{"formula": "c-boron nitride", "case": "P substituting for B", "xc": "DD-RSH-CAM", "remark": "a charge may not be stable", "zero phonon line (hole capture at charge +1) [eV]": 4.82, "relaxation energy (hole capture at charge +1) [eV]": 1.50, "mean phonon energy (hole capture at charge +1) [meV]": 103, "lower bound on the Huang Rhys factor (hole capture at charge +1)": 14.5, "classical barrier to nonradiative capture (hole capture at charge +1) [eV]": 1.85, "emission peak if radiative (hole capture at charge +1) [eV]": 3.32}
{"formula": "monoclinic arsenic(III) selenide", "case": "Cl substituting for Se, site 4e (2 × As, mean bond length 2.41 Å)", "xc": "DD-RSH-CAM", "remark": "this method missed its lab check on levels", "zero phonon line (hole capture at charge 0) [eV]": 1.15, "relaxation energy (hole capture at charge 0) [eV]": 0.54, "mean phonon energy (hole capture at charge 0) [meV]": 12, "lower bound on the Huang Rhys factor (hole capture at charge 0)": 43.5, "classical barrier to nonradiative capture (hole capture at charge 0) [eV]": 0.17, "emission peak if radiative (hole capture at charge 0) [eV]": 0.61}
{"formula": "GeSi3", "sg": "P-4m2", "case": "Ir on Ge's site, an ordered alloy", "xc": "r2SCAN with HSE06 band edges", "remark": "this method missed its lab check on levels", "zero phonon line (hole capture at charge 0) [eV]": 0.50, "relaxation energy (hole capture at charge 0) [eV]": 0.14, "mean phonon energy (hole capture at charge 0) [meV]": 32, "lower bound on the Huang Rhys factor (hole capture at charge 0)": 4.5, "classical barrier to nonradiative capture (hole capture at charge 0) [eV]": 0.22, "emission width at 300 K (hole capture at charge 0) [eV]": 0.22}
{"formula": "wurtzite beryllia", "sg": "P6_3mc", "case": "interstitial Ru atom", "xc": "DD-RSH-CAM", "remark": "a lower state may be missing; this method missed its lab check on levels", "zero phonon line (hole capture at charge +1) [eV]": 6.67, "relaxation energy (hole capture at charge +1) [eV]": 1.82, "mean phonon energy (hole capture at charge +1) [meV]": 97, "lower bound on the Huang Rhys factor (hole capture at charge +1)": 18.7, "classical barrier to nonradiative capture (hole capture at charge +1) [eV]": 3.23, "emission peak if radiative (hole capture at charge +1) [eV]": 4.85}
{"formula": "2H-MoSe2", "sg": "P63/mmc", "case": "Ti on Mo's site", "xc": "r2SCAN+rVV10 with HSE06 band edges", "remark": "this method missed its lab check on levels", "zero phonon line (hole capture at charge -2) [eV]": 0.76, "relaxation energy (hole capture at charge -2) [eV]": 0.01, "emission width at 300 K (hole capture at charge -2) [eV]": 0.06}
{"formula": "zinc telluride (ZnTe)", "case": "Sn substituting for Te", "xc": "HSE", "zero phonon line (electron capture at charge 0) [eV]": 1.35, "relaxation energy (electron capture at charge 0) [eV]": 0.33, "mean phonon energy (electron capture at charge 0) [meV]": 18, "lower bound on the Huang Rhys factor (electron capture at charge 0)": 18.1, "classical barrier to nonradiative capture (electron capture at charge 0) [eV]": 0.80, "emission peak if radiative (electron capture at charge 0) [eV]": 1.02}
{"formula": "sinoite (disilicon dinitride oxide)", "case": "S substituting for O", "xc": "r2SCAN with HSE06 band edges", "zero phonon line (hole capture at charge -2) [eV]": 5.49, "relaxation energy (hole capture at charge -2) [eV]": 1.65, "mean phonon energy (hole capture at charge -2) [meV]": 55, "classical barrier to nonradiative capture (hole capture at charge -2) [eV]": 2.23, "emission width at 300 K (hole capture at charge -2) [eV]": 0.80}
{"formula": "2H-molybdenum(IV) sulfide", "sg": "P6_3/mmc", "case": "Ge substituting for Mo", "xc": "HSE", "zero phonon line (hole capture at charge -2) [eV]": 0.84, "relaxation energy (hole capture at charge -2) [eV]": 0.05, "emission peak if radiative (hole capture at charge -2) [eV]": 0.79, "emission width at 300 K (hole capture at charge -2) [eV]": 0.12}
{"formula": "β-Ga2O3", "sg": "C2/m", "case": "interstitial C", "xc": "r2SCAN with HSE06 band edges", "remark": "a lower state may be missing", "zero phonon line (hole capture at charge 0) [eV]": 2.86, "relaxation energy (hole capture at charge 0) [eV]": 1.10, "mean phonon energy (hole capture at charge 0) [meV]": 92, "lower bound on the Huang Rhys factor (hole capture at charge 0)": 11.9, "classical barrier to nonradiative capture (hole capture at charge 0) [eV]": 0.71, "emission width at 300 K (hole capture at charge 0) [eV]": 0.77}
{"formula": "zinc-blende GaP", "sg": "F-43m", "case": "Cr on Ga's site", "xc": "r2SCAN with HSE06 band edges", "remark": "this method missed its lab check on levels", "zero phonon line (hole capture at charge -1) [eV]": 1.21, "relaxation energy (hole capture at charge -1) [eV]": 0.14, "mean phonon energy (hole capture at charge -1) [meV]": 30, "lower bound on the Huang Rhys factor (hole capture at charge -1)": 4.7, "classical barrier to nonradiative capture (hole capture at charge -1) [eV]": 2.01, "emission width at 300 K (hole capture at charge -1) [eV]": 0.21}
{"formula": "indium gallium zinc oxide (ZnInGaO4)", "sg": "R3m", "case": "Nb substituting for In", "xc": "HSE", "zero phonon line (hole capture at charge +1) [eV]": 2.82, "relaxation energy (hole capture at charge +1) [eV]": 0.99, "mean phonon energy (hole capture at charge +1) [meV]": 72, "lower bound on the Huang Rhys factor (hole capture at charge +1)": 13.8, "classical barrier to nonradiative capture (hole capture at charge +1) [eV]": 0.85, "emission peak if radiative (hole capture at charge +1) [eV]": 1.83}
{"formula": "zinc-blende InP", "sg": "F-43m", "case": "Bi on In's site", "xc": "DD-RSH-CAM", "zero phonon line (hole capture at charge 0) [eV]": 0.87, "relaxation energy (hole capture at charge 0) [eV]": 0.19, "mean phonon energy (hole capture at charge 0) [meV]": 27, "lower bound on the Huang Rhys factor (hole capture at charge 0)": 7.0, "classical barrier to nonradiative capture (hole capture at charge 0) [eV]": 0.62, "emission peak if radiative (hole capture at charge 0) [eV]": 0.68}
{"formula": "anatase (titania)", "case": "interstitial Pt atom", "xc": "HSE", "remark": "a lower state may be missing; an unsure finite-size correction; the carriers may be the host's own; a charge may not be stable; this method missed its lab check on levels", "zero phonon line (electron capture at charge +5) [eV]": 3.36, "relaxation energy (electron capture at charge +5) [eV]": 0.83, "mean phonon energy (electron capture at charge +5) [meV]": 80, "lower bound on the Huang Rhys factor (electron capture at charge +5)": 10.4, "classical barrier to nonradiative capture (electron capture at charge +5) [eV]": 1.92, "emission peak if radiative (electron capture at charge +5) [eV]": 2.53}
{"formula": "zinc-blende boron phosphide", "case": "interstitial Ta atom", "xc": "HSE", "remark": "a lower state may be missing; this method missed its lab check on levels", "zero phonon line (hole capture at charge 0) [eV]": 1.17, "relaxation energy (hole capture at charge 0) [eV]": 0.08, "emission peak if radiative (hole capture at charge 0) [eV]": 1.08, "emission width at 300 K (hole capture at charge 0) [eV]": 0.16}
{"formula": "3C-silicon carbide", "case": "Sc substituting for Si", "xc": "HSE", "remark": "not checked against measurements", "zero phonon line (electron capture at charge 0) [eV]": 1.68, "relaxation energy (electron capture at charge 0) [eV]": 0.50, "mean phonon energy (electron capture at charge 0) [meV]": 77, "lower bound on the Huang Rhys factor (electron capture at charge 0)": 6.5, "classical barrier to nonradiative capture (electron capture at charge 0) [eV]": 0.68, "emission peak if radiative (electron capture at charge 0) [eV]": 1.17}
{"formula": "zinc(II) selenide (ZnSe)", "case": "Cu substituting for Zn", "xc": "DD-RSH-CAM", "remark": "this method missed its lab check on levels", "zero phonon line (electron capture at charge 0) [eV]": 1.45, "relaxation energy (electron capture at charge 0) [eV]": 0.23, "mean phonon energy (electron capture at charge 0) [meV]": 24, "lower bound on the Huang Rhys factor (electron capture at charge 0)": 9.3, "classical barrier to nonradiative capture (electron capture at charge 0) [eV]": 1.67, "emission peak if radiative (electron capture at charge 0) [eV]": 1.23}
{"formula": "tetragonal rutile stannic oxide", "case": "interstitial Ni atom", "xc": "DD-RSH-CAM", "remark": "a lower state may be missing; this method missed its lab check on levels", "zero phonon line (electron capture at charge +3) [eV]": 3.68, "relaxation energy (electron capture at charge +3) [eV]": 1.24, "mean phonon energy (electron capture at charge +3) [meV]": 80, "lower bound on the Huang Rhys factor (electron capture at charge +3)": 15.4, "classical barrier to nonradiative capture (electron capture at charge +3) [eV]": 1.21, "emission peak if radiative (electron capture at charge +3) [eV]": 2.44}
{"formula": "ferroelectric LN", "case": "interstitial Al atom", "xc": "HSE", "remark": "a lower state may be missing; the guest may have taken a host atom's site; this method missed its lab check on levels", "zero phonon line (hole capture at charge +2) [eV]": 4.41, "relaxation energy (hole capture at charge +2) [eV]": 0.71, "mean phonon energy (hole capture at charge +2) [meV]": 89, "lower bound on the Huang Rhys factor (hole capture at charge +2)": 8.0, "classical barrier to nonradiative capture (hole capture at charge +2) [eV]": 4.84, "emission peak if radiative (hole capture at charge +2) [eV]": 3.70}
{"formula": "HZO (HfZrO4)", "sg": "P-1", "case": "H substituting for O, ordered alloy, 2i site coordinated by 1 Hf, 2 Zr and 1 O, mean distance 2.20 Å", "xc": "r2SCAN with HSE06 band edges + a polaron self-interaction correction", "remark": "the carriers may be the host's own; a charge may not be stable; this method missed its lab check on levels", "zero phonon line (hole capture at charge 0) [eV]": 4.78, "relaxation energy (hole capture at charge 0) [eV]": 0.74, "mean phonon energy (hole capture at charge 0) [meV]": 74, "lower bound on the Huang Rhys factor (hole capture at charge 0)": 9.9, "classical barrier to nonradiative capture (hole capture at charge 0) [eV]": 5.57, "emission width at 300 K (hole capture at charge 0) [eV]": 0.58}
{"formula": "o-hafnium dioxide", "sg": "Pca2_1", "case": "interstitial Co atom", "xc": "HSE", "remark": "a lower state may be missing; this method missed its lab check on levels", "zero phonon line (electron capture at charge +2) [eV]": 3.28, "relaxation energy (electron capture at charge +2) [eV]": 1.00, "mean phonon energy (electron capture at charge +2) [meV]": 61, "lower bound on the Huang Rhys factor (electron capture at charge +2)": 16.5, "classical barrier to nonradiative capture (electron capture at charge +2) [eV]": 1.28, "emission peak if radiative (electron capture at charge +2) [eV]": 2.27}
{"formula": "tetragonal lead titanium oxide", "case": "Cr substituting for Pb", "xc": "r2SCAN with HSE06 band edges", "remark": "this method missed its lab check on levels", "zero phonon line (hole capture at charge 0) [eV]": 1.55, "relaxation energy (hole capture at charge 0) [eV]": 1.08, "mean phonon energy (hole capture at charge 0) [meV]": 54, "classical barrier to nonradiative capture (hole capture at charge 0) [eV]": 0.05}
{"formula": "YAG (Y3Al5O12)", "sg": "Ia-3d", "case": "Zr on Al's site, on the 16a site with 6 O neighbours at a mean 1.92 Å", "xc": "r2SCAN with HSE06 band edges + a polaron self-interaction correction", "remark": "this method missed its lab check on levels", "zero phonon line (hole capture at charge 0) [eV]": 5.31, "relaxation energy (hole capture at charge 0) [eV]": 1.08, "mean phonon energy (hole capture at charge 0) [meV]": 77, "lower bound on the Huang Rhys factor (hole capture at charge 0)": 14.0, "classical barrier to nonradiative capture (hole capture at charge 0) [eV]": 4.14, "emission width at 300 K (hole capture at charge 0) [eV]": 0.72}
{"formula": "zinc-blende GeSi", "sg": "F-43m", "case": "W substituting for Ge", "xc": "DD-RSH-CAM", "zero phonon line (hole capture at charge -1) [eV]": 0.78, "relaxation energy (hole capture at charge -1) [eV]": 0.13, "mean phonon energy (hole capture at charge -1) [meV]": 42, "lower bound on the Huang Rhys factor (hole capture at charge -1)": 3.1, "classical barrier to nonradiative capture (hole capture at charge -1) [eV]": 0.82, "emission peak if radiative (hole capture at charge -1) [eV]": 0.65}
{"formula": "tetragonal BaTiO3", "sg": "P4mm", "case": "La on Ba's site", "xc": "DD-RSH-CAM", "remark": "the perfect host is probably unstable at 0 K; this method missed its lab check on levels", "zero phonon line (hole capture at charge 0) [eV]": 3.66, "relaxation energy (hole capture at charge 0) [eV]": 1.10, "mean phonon energy (hole capture at charge 0) [meV]": 84, "lower bound on the Huang Rhys factor (hole capture at charge 0)": 13.1, "classical barrier to nonradiative capture (hole capture at charge 0) [eV]": 1.48, "emission peak if radiative (hole capture at charge 0) [eV]": 2.56}
{"formula": "tetragonal zirconium oxide", "case": "Hf substituting for Zr", "xc": "r2SCAN with HSE06 band edges", "remark": "the carriers may be the host's own; a charge may not be stable", "zero phonon line (electron capture at charge +2) [eV]": 3.99, "relaxation energy (electron capture at charge +2) [eV]": 3.36, "mean phonon energy (electron capture at charge +2) [meV]": 65, "lower bound on the Huang Rhys factor (electron capture at charge +2)": 51.7, "classical barrier to nonradiative capture (electron capture at charge +2) [eV]": 0.03}
{"formula": "diamond (carbon)", "case": "substitutional Ce impurity", "xc": "r2SCAN with HSE06 band edges", "remark": "not converged with the cell's size; not checked against measurements", "zero phonon line (electron capture at charge +1) [eV]": 3.73, "relaxation energy (electron capture at charge +1) [eV]": 0.47, "mean phonon energy (electron capture at charge +1) [meV]": 63, "lower bound on the Huang Rhys factor (electron capture at charge +1)": 7.4, "classical barrier to nonradiative capture (electron capture at charge +1) [eV]": 5.70, "emission width at 300 K (electron capture at charge +1) [eV]": 0.44}
{"formula": "MgO", "sg": "Fm-3m", "case": "Bi on Mg's site", "xc": "r2SCAN with HSE06 band edges", "remark": "an unsure finite-size correction", "zero phonon line (electron capture at charge +2) [eV]": 4.85, "relaxation energy (electron capture at charge +2) [eV]": 1.08, "mean phonon energy (electron capture at charge +2) [meV]": 88, "lower bound on the Huang Rhys factor (electron capture at charge +2)": 12.2, "classical barrier to nonradiative capture (electron capture at charge +2) [eV]": 3.30, "emission width at 300 K (electron capture at charge +2) [eV]": 0.75}
{"formula": "B-niobia", "sg": "C2/c", "case": "Ga substituting for Nb", "xc": "r2SCAN with HSE06 band edges + a polaron self-interaction correction", "remark": "a charge may not be stable", "zero phonon line (electron capture at charge -1) [eV]": 2.92, "relaxation energy (electron capture at charge -1) [eV]": 1.42, "mean phonon energy (electron capture at charge -1) [meV]": 52, "lower bound on the Huang Rhys factor (electron capture at charge -1)": 27.5, "classical barrier to nonradiative capture (electron capture at charge -1) [eV]": 0.39, "emission width at 300 K (electron capture at charge -1) [eV]": 0.73}
{"formula": "B-tantalum(V) oxide", "case": "Re substituting for Ta", "xc": "DD-RSH-CAM", "zero phonon line (hole capture at charge +1) [eV]": 2.85, "relaxation energy (hole capture at charge +1) [eV]": 1.23, "mean phonon energy (hole capture at charge +1) [meV]": 82, "lower bound on the Huang Rhys factor (hole capture at charge +1)": 15.0, "classical barrier to nonradiative capture (hole capture at charge +1) [eV]": 0.53, "emission peak if radiative (hole capture at charge +1) [eV]": 1.62}
{"formula": "InAl7N8", "sg": "Cm", "case": "Y substituting for Al, atomically ordered alloy, substitution at the 2a Wyckoff site, 4 neighbouring N atoms, average site–N distance 1.91 Å", "xc": "DD-RSH-CAM", "zero phonon line (electron capture at charge +1) [eV]": 4.68, "relaxation energy (electron capture at charge +1) [eV]": 0.68, "mean phonon energy (electron capture at charge +1) [meV]": 66, "lower bound on the Huang Rhys factor (electron capture at charge +1)": 10.3, "classical barrier to nonradiative capture (electron capture at charge +1) [eV]": 5.91, "emission peak if radiative (electron capture at charge +1) [eV]": 4.00}
{"formula": "cubic yttrium(III) oxide", "case": "K substituting for Y, at the 8a Wyckoff position with 6 O nearest neighbours, average distance 2.28 Å", "xc": "DD-RSH-CAM", "zero phonon line (electron capture at charge -1) [eV]": 4.62, "relaxation energy (electron capture at charge -1) [eV]": 1.42, "mean phonon energy (electron capture at charge -1) [meV]": 48, "lower bound on the Huang Rhys factor (electron capture at charge -1)": 29.6, "classical barrier to nonradiative capture (electron capture at charge -1) [eV]": 1.81, "emission peak if radiative (electron capture at charge -1) [eV]": 3.20}
{"formula": "alpha-silicon nitride", "sg": "P31c", "case": "Hf substituting for Si, at the 6c position, 4 × N at ⟨d⟩ = 1.74 Å", "xc": "r2SCAN with HSE06 band edges", "zero phonon line (hole capture at charge -1) [eV]": 5.31, "relaxation energy (hole capture at charge -1) [eV]": 1.25, "mean phonon energy (hole capture at charge -1) [meV]": 80, "lower bound on the Huang Rhys factor (hole capture at charge -1)": 15.6, "classical barrier to nonradiative capture (hole capture at charge -1) [eV]": 3.28, "emission width at 300 K (hole capture at charge -1) [eV]": 0.78}